## m-phase HfO2 (P21/c) containing aluminum at 3.12% and tantalum at 3.12% of all cations, stress-free, one quasi-random Hf30AlTaO64 cell
r2SCAN results
remark: not checked against measurements
shortest lattice parameter of the pseudocubic cell: 5.100 Å
intermediate edge length of the pseudocubic cell: 5.154 Å
longest cell edge in the pseudocubic setting: 5.295 Å

## P42/nmc-phase Hf0.75Zr0.25O2 whose cation sites are 6.25% Sc and whose O sites are 1.56% vacant, the vacancies compensating the dopant, stress-free, one quasi-random Hf23Zr7Sc2O63 cell
PBEsol results
remark: not checked against measurements
shortest lattice parameter of the pseudocubic cell: 5.050 Å
intermediate edge length of the pseudocubic cell: 5.050 Å
longest cell edge in the pseudocubic setting: 5.144 Å

## Ga,Nb co-doped antipolar orthorhombic Pbca ZrO2 with 3.12% Ga and 3.12% Nb on the cation sites, stress-free, one quasi-random Zr30GaNbO64 cell
r2SCAN results
remark: not checked against measurements
shortest lattice parameter of the pseudocubic cell: 5.035 Å
intermediate edge length of the pseudocubic cell: 5.087 Å
longest cell edge in the pseudocubic setting: 5.253 Å

## P42/nmc-phase HfO2 whose cation sites are 6.25% La and whose O sites are 1.56% vacant, the vacancies compensating the dopant, clamped to the polar phase's (111) plane at +2% biaxial strain, in its own lowest orientation, one quasi-random Hf30La2O63 cell
r2SCAN+rVV10 results
remark: not checked against measurements; the tetragonal cell is distorted, and is tetragonal only on average
shortest lattice parameter of the pseudocubic cell: 5.122 Å
intermediate edge length of the pseudocubic cell: 5.140 Å
longest cell edge in the pseudocubic setting: 5.219 Å

## C-substituted Pbca ZrO2 (antipolar orthorhombic), C/(all cations) = 3.12%, stress-free, one quasi-random Zr31CO64 cell
PBEsol results
remark: not checked against measurements
shortest lattice parameter of the pseudocubic cell: 5.032 Å
intermediate edge length of the pseudocubic cell: 5.077 Å
longest cell edge in the pseudocubic setting: 5.245 Å

## monoclinic Hf0.5Zr0.5O2 (P21/c) alloyed with Ge at 6.25% of the metal sites, clamped to the polar phase's (001) plane at 0% biaxial strain, in its own lowest orientation, one quasi-random Hf15Zr15Ge2O64 cell
r2SCAN+rVV10 results
remark: not checked against measurements
shortest lattice parameter of the pseudocubic cell: 5.018 Å
intermediate edge length of the pseudocubic cell: 5.251 Å
longest cell edge in the pseudocubic setting: 5.278 Å

## P42/nmc-phase HfO2 whose cation sites are 6.25% Sc and whose O sites are 1.56% vacant, the vacancies compensating the dopant, clamped to the polar phase's (001) plane at -2% biaxial strain, in its own lowest orientation, one quasi-random Hf30Sc2O63 cell
r2SCAN+rVV10 results
remark: not checked against measurements
shortest lattice parameter of the pseudocubic cell: 4.918 Å
intermediate edge length of the pseudocubic cell: 5.085 Å
longest cell edge in the pseudocubic setting: 5.120 Å

## monoclinic (P21/c) HfO2 with Cr on 6.25% of the cation sites and compensating vacancies on 1.56% of the O sites, stress-free, one quasi-random Hf30Cr2O63 cell
LDA results
remark: not checked against measurements
shortest lattice parameter of the pseudocubic cell: 5.044 Å
intermediate edge length of the pseudocubic cell: 5.109 Å
longest cell edge in the pseudocubic setting: 5.225 Å

## lanthanum and tantalum co-doped o-HfO2 (Pbcn), dopant contents 12.5% La and 12.5% Ta of cation sites, stress-free, one quasi-random Hf24La4Ta4O64 cell
PBEsol results
remark: not checked against measurements
shortest lattice parameter of the pseudocubic cell: 5.012 Å
intermediate edge length of the pseudocubic cell: 5.191 Å
longest cell edge in the pseudocubic setting: 5.577 Å

## Hf0.5Zr0.5O2 (polar orthorhombic Pca2₁) doped with La on 6.25% of the cation sublattice and charge-balanced by vacancies on 1.56% of O sites, clamped to the polar phase's (111) plane at 0% biaxial strain, in its own lowest orientation, one quasi-random Hf15Zr15La2O63 cell
PBEsol results
remark: not checked against measurements
shortest lattice parameter of the pseudocubic cell: 5.063 Å
intermediate edge length of the pseudocubic cell: 5.107 Å
longest cell edge in the pseudocubic setting: 5.267 Å

## m-phase ZrO2 (P21/c) containing strontium at 3.12% and tungsten at 3.12% of all cations, stress-free, one quasi-random Zr30SrWO64 cell
r2SCAN+rVV10 results
remark: not checked against measurements
shortest lattice parameter of the pseudocubic cell: 5.137 Å
intermediate edge length of the pseudocubic cell: 5.243 Å
longest cell edge in the pseudocubic setting: 5.281 Å

## P42/nmc-phase HfO2 whose cation sites are 3.12% Mg and whose O sites are 1.56% vacant, the vacancies compensating the dopant, clamped to the polar phase's (111) plane at +2% biaxial strain, in its own lowest orientation, one quasi-random Hf31MgO63 cell
r2SCAN+rVV10 results
remark: not checked against measurements; the tetragonal cell is distorted, and is tetragonal only on average
shortest lattice parameter of the pseudocubic cell: 5.076 Å
intermediate edge length of the pseudocubic cell: 5.086 Å
longest cell edge in the pseudocubic setting: 5.215 Å

## Ti-doped tetragonal ZrO2 (P42/nmc) with 6.25% of the cation sites substituted, clamped to the polar phase's (001) plane at -2% biaxial strain, in its own lowest orientation, one quasi-random Zr30Ti2O64 cell
r2SCAN+rVV10 results
remark: not checked against measurements
shortest lattice parameter of the pseudocubic cell: 4.940 Å
intermediate edge length of the pseudocubic cell: 5.159 Å
longest cell edge in the pseudocubic setting: 5.242 Å

## antipolar orthorhombic Hf0.5Zr0.5O2 (space group Pbca) with substitutional tin at 6.25% of cation sites and charge-uncompensated vacancies at 1.56% of O sites, stress-free, one quasi-random Hf15Zr15Sn2O63 cell
LDA results
remark: not checked against measurements
shortest lattice parameter of the pseudocubic cell: 4.959 Å
intermediate edge length of the pseudocubic cell: 5.028 Å
longest cell edge in the pseudocubic setting: 5.200 Å

## P21/c phase of ZrO2, clamped to the polar phase's (001) plane at -3% biaxial strain, in its own lowest orientation
r2SCAN+rVV10 results
remark: not checked against measurements
shortest lattice parameter of the pseudocubic cell: 4.909 Å
intermediate edge length of the pseudocubic cell: 5.113 Å
longest cell edge in the pseudocubic setting: 5.405 Å

## N-substituted m-phase HfO2 (P21/c) with an anion-site N fraction of 9.38% and a compensating O-vacancy fraction of 4.69%, stress-free, Hf32O55N6 cell
r2SCAN+rVV10 results
remark: not checked against measurements
shortest lattice parameter of the pseudocubic cell: 5.109 Å
intermediate edge length of the pseudocubic cell: 5.151 Å
longest cell edge in the pseudocubic setting: 5.271 Å

## P21/c phase of HfO2, clamped to the polar phase's (011) plane at +2% biaxial strain, in its own lowest orientation
PBEsol results
remark: not checked against measurements
shortest lattice parameter of the pseudocubic cell: 4.888 Å
intermediate edge length of the pseudocubic cell: 5.016 Å
longest cell edge in the pseudocubic setting: 5.333 Å

## vacancy-compensated Pb-doped Hf0.5Zr0.5O2 (monoclinic, P21/c) with 6.25% Pb on cation sites and 3.12% vacancies on O sites, stress-free, one quasi-random Hf15Zr15Pb2O62 cell
HSE06 results
remark: not checked against measurements
shortest lattice parameter of the pseudocubic cell: 5.124 Å
intermediate edge length of the pseudocubic cell: 5.226 Å
longest cell edge in the pseudocubic setting: 5.319 Å

## antipolar Pbca phase of Hf0.5Zr0.5O2 with 6.25% of the cations replaced by La, another 6.25% by Y and 3.12% of the O atoms removed for charge compensation, stress-free, one quasi-random Hf14Zr14La2Y2O62 cell
LDA results
remark: not checked against measurements
shortest lattice parameter of the pseudocubic cell: 5.025 Å
intermediate edge length of the pseudocubic cell: 5.096 Å
longest cell edge in the pseudocubic setting: 5.218 Å

## polar orthorhombic (Pca21) HfO2 with Ba on 3.12% of the cation sites and compensating vacancies on 1.56% of the O sites, clamped to the polar phase's (111) plane at -3% biaxial strain, in its own lowest orientation, one quasi-random Hf31BaO63 cell
PBEsol results
remark: not checked against measurements
shortest lattice parameter of the pseudocubic cell: 4.968 Å
intermediate edge length of the pseudocubic cell: 5.015 Å
longest cell edge in the pseudocubic setting: 5.181 Å

## vacancy-compensated In-doped Hf0.5Zr0.5O2 (monoclinic, P21/c) with 18.8% In on cation sites and 4.69% vacancies on O sites, stress-free, one quasi-random Hf13Zr13In6O61 cell
LDA results
remark: not checked against measurements
shortest lattice parameter of the pseudocubic cell: 5.118 Å
intermediate edge length of the pseudocubic cell: 5.139 Å
longest cell edge in the pseudocubic setting: 5.260 Å

## Gd,Nb co-doped antipolar orthorhombic Pbca HfO2 with 6.25% Gd and 6.25% Nb on the cation sites, stress-free, one quasi-random Hf28Gd2Nb2O64 cell
r2SCAN results
remark: not checked against measurements
shortest lattice parameter of the pseudocubic cell: 5.025 Å
intermediate edge length of the pseudocubic cell: 5.080 Å
longest cell edge in the pseudocubic setting: 5.240 Å

## P42/nmc-phase Hf0.5Zr0.5O2 whose cation sites are 3.12% Mg and whose O sites are 1.56% vacant, the vacancies compensating the dopant, clamped to the polar phase's (111) plane at -1% biaxial strain, in its own lowest orientation, one quasi-random Zr16Hf15MgO63 cell
r2SCAN+rVV10 results
remark: not checked against measurements; the tetragonal cell is distorted, and is tetragonal only on average
shortest lattice parameter of the pseudocubic cell: 5.076 Å
intermediate edge length of the pseudocubic cell: 5.083 Å
longest cell edge in the pseudocubic setting: 5.160 Å

## tetragonal (P42/nmc) ZrO2 with N on 3.12% of the anion sites and compensating vacancies on 1.56% of the O sites, clamped to the polar phase's (001) plane at 0% biaxial strain, in its own lowest orientation, Zr32O61N2 cell
LDA results
remark: not checked against measurements
shortest lattice parameter of the pseudocubic cell: 5.020 Å
intermediate edge length of the pseudocubic cell: 5.022 Å
longest cell edge in the pseudocubic setting: 5.208 Å

## Y,Ta co-doped antipolar orthorhombic Pbca HfO2 with 6.25% Y and 6.25% Ta on the cation sites, stress-free, one quasi-random Hf28Y2Ta2O64 cell
r2SCAN+rVV10 results
remark: not checked against measurements
shortest lattice parameter of the pseudocubic cell: 5.004 Å
intermediate edge length of the pseudocubic cell: 5.059 Å
longest cell edge in the pseudocubic setting: 5.225 Å

## non-polar orthorhombic (Pbcn) HfO2 with Gd on 3.12% of the cation sites and F on 1.56% of the anion sites, stress-free, one quasi-random Hf31GdO63F cell
LDA results
remark: not checked against measurements
shortest lattice parameter of the pseudocubic cell: 4.906 Å
intermediate edge length of the pseudocubic cell: 5.153 Å
longest cell edge in the pseudocubic setting: 5.638 Å

## HfO2 in the orthorhombic Pbcn structure with 3.12% Sr on the cation sublattice and 1.56% charge-compensating vacancies on the O sublattice, clamped to the polar phase's (001) plane at -3% biaxial strain, in its own lowest orientation, one quasi-random Hf31SrO63 cell
r2SCAN results
remark: not checked against measurements
shortest lattice parameter of the pseudocubic cell: 4.884 Å
intermediate edge length of the pseudocubic cell: 5.101 Å
longest cell edge in the pseudocubic setting: 5.809 Å

## tetragonal (P42/nmc) ZrO2 with Al on 12.5% of the cation sites and W on 6.25% of the cation sites, stress-free, one quasi-random Zr26Al4W2O64 cell
r2SCAN+rVV10 results
remark: not checked against measurements; the tetragonal cell is distorted, and is tetragonal only on average
shortest lattice parameter of the pseudocubic cell: 5.036 Å
intermediate edge length of the pseudocubic cell: 5.052 Å
longest cell edge in the pseudocubic setting: 5.224 Å

## P42/nmc-phase Hf0.5Zr0.5O2 whose cation sites are 6.25% Er and whose O sites are 1.56% vacant, the vacancies compensating the dopant, clamped to the polar phase's (001) plane at +2% biaxial strain, in its own lowest orientation, one quasi-random Hf15Zr15Er2O63 cell
r2SCAN+rVV10 results
remark: not checked against measurements; the tetragonal cell is distorted, and is tetragonal only on average
shortest lattice parameter of the pseudocubic cell: 5.150 Å
intermediate edge length of the pseudocubic cell: 5.156 Å
longest cell edge in the pseudocubic setting: 5.366 Å

## antipolar Pbca phase of Hf0.5Zr0.5O2 with 3.12% of the cations replaced by Gd, another 3.12% by Ga and 1.56% of the O atoms removed for charge compensation, stress-free, one quasi-random Hf15Zr15GdGaO63 cell
r2SCAN+rVV10 results
remark: not checked against measurements
shortest lattice parameter of the pseudocubic cell: 5.021 Å
intermediate edge length of the pseudocubic cell: 5.080 Å
longest cell edge in the pseudocubic setting: 5.237 Å

## m-phase ZrO2 (P21/c) containing yttrium at 9.38% and vanadium at 9.38% of all cations, stress-free, one quasi-random Zr26Y3V3O64 cell
HSE06 results
remark: not checked against measurements
shortest lattice parameter of the pseudocubic cell: 5.144 Å
intermediate edge length of the pseudocubic cell: 5.165 Å
longest cell edge in the pseudocubic setting: 5.382 Å

## Ti-doped tetragonal Hf0.5Zr0.5O2 (P42/nmc) with 3.12% of the cation sites substituted, stress-free, one quasi-random Zr16Hf15TiO64 cell
r2SCAN+rVV10 results
remark: not checked against measurements
shortest lattice parameter of the pseudocubic cell: 5.059 Å
intermediate edge length of the pseudocubic cell: 5.061 Å
longest cell edge in the pseudocubic setting: 5.188 Å